1. SrTh2Te5 (P21/c): hybrid DFT (HSE06) calculated band gap 1.4 eV
2. HfTeSe₄ (P2/m): HSE06+D3 calculated band gap 1.0 eV